Computed values

Crystal & Space group & Method & Result \\
\hline
V-W-Co compound V$_{2}$WCo$_{9}$ & R3m & r2SCAN & magnetic moment at the W site -0.32 Bohr magnetons \\
ytterbium rhodium ruthenium oxide Yb$_{2}$RhRuO$_{6}$ & C2/m & r2SCAN & magnetic moment at the Yb site 0.64 Bohr magnetons; magnetic moment at the Rh site 0.06 Bohr magnetons; magnetic moment at the Ru site 0.92 Bohr magnetons \\
Yb2NiIrO6 & C2/m & r²SCAN+U & magnetic moment at the Yb site 0.74 Bohr magnetons; magnetic moment at the Ni site -1.63 Bohr magnetons; magnetic moment at the Ir site 0.59 Bohr magnetons \\
Ti-Nb-Au compound TiNbAu$_{4}$ & P4/mmm & r2SCAN & magnetic moment at the Ti site 0.81 Bohr magnetons; magnetic moment at the Nb site 0.04 Bohr magnetons \\
EuCr$_{2}$(P$_{2}$O$_{7}$)$_{2}$ & P$\bar{1}$ & r²SCAN+U & magnetic moment at the Eu site 6.72 Bohr magnetons \\
Cr$_{2}$(PO$_{4}$)$_{3}$ & R$\bar{3}$c & r²SCAN+U & magnetic moment at the Cr site 1.72 Bohr magnetons \\
barium cobalt chromium oxide BaCoCr$_{2}$O$_{8}$ & C2/m & r²SCAN+U & magnetic moment at the Co site 2.59 Bohr magnetons; magnetic moment at the Cr site 0.05 Bohr magnetons \\
rubidium osmium chloride Rb$_{3}$OsCl$_{8}$ & P6$_{3}$mc & r²SCAN+rVV10 & magnetic moment at the Os site 1.56 Bohr magnetons \\
cesium lithium americium oxide CsLiAmO$_{3}$ & Cmcm & r2SCAN & magnetic moment at the Am site 4.77 Bohr magnetons \\
V-Fe compound V$_{3}$Fe & Fm$\bar{3}$m & r2SCAN & magnetic moment at the Fe site 1.73 Bohr magnetons \\
Na5NpSe6 & C2/m & r²SCAN+rVV10 & magnetic moment at the Np site 2.13 Bohr magnetons \\
Co-Ni-Rh compound CoNi$_{8}$Rh$_{4}$ & C2/m & r2SCAN & magnetic moment at the Co site 2.17 Bohr magnetons \\
potassium thallium uranium chloride K$_{2}$TlUCl$_{8}$ & P2/m & r²SCAN+U & magnetic moment at the U site 1.13 Bohr magnetons \\
Cs3CrSe4 & Aem2 & r²SCAN+rVV10 & magnetic moment at the Cr site 1.34 Bohr magnetons \\
Ti-Co-Ir compound Ti$_{3}$Co$_{2}$Ir & P$\bar{3}$m1 & r2SCAN & magnetic moment at the Ir site 0.14 Bohr magnetons \\
barium aluminum americium oxide Ba$_{2}$AlAmO$_{5}$ & P2$_{1}$ & r2SCAN & magnetic moment at the Am site 5.27 Bohr magnetons \\